With r²SCAN+rVV10, we obtain for the reaction C3H9Si* + H2 → C3H10Si + H* at a full inhibitor layer of (diethylamino)trimethylsilane (bound by SiMe3(NEt2) + H* → SiC3H9* + C4H11N; 0.7 per nm²) on methylated a-SiO2 representing SiOCH, with surface densities of 2.8 nm⁻² for Si-CH3 and 1.4 nm⁻² for OH (in-plane cell area 1.45 nm²) (remark: one patch of a glass that a learned potential made; the slab may have a lower form) a product-state length of the newly formed H–O bond of 0.96 Å.
Calculations on the reaction Hacac → acac* + H* (by O-H scission; Hacac = acetylacetone (enol)) on amorphous TiO2 with 4.1 OH per nm² (1.46 nm² cell) with r²SCAN+rVV10 (remark: one patch of a glass that a learned potential made) yield a product-state length of the newly formed H–O bond of 1.01 Å and a product-state length of the newly formed O–Ti bond of 1.98 Å.
With r²SCAN+rVV10, we obtain for the reaction O-H* + MoO2Cl2 → O-MoOCl2(OH)* on amorphous HfO2 with 6.7 OH per nm² (1.19 nm² cell) (remark: one patch of a glass that a learned potential made) a product-state length of the newly formed H–O bond of 0.96 Å and a product-state length of the newly formed Mo–O bond of 1.81 Å.
Calculations on the reaction BuPO3H2 → O2P(OH)Bu* + H* (by O-H scission; BuPO3H2 = butylphosphonic acid) on native oxide of tungsten, modeled as amorphous WO3 with 4.1 OH per nm² (in-plane cell area 1.46 nm²) with r²SCAN+rVV10 (remark: one patch of a glass that a learned potential made; the product is barely a minimum) yield a product-state length of the newly formed H–O bond of 1.05 Å and a product-state length of the newly formed O–W bond of 2.00 Å.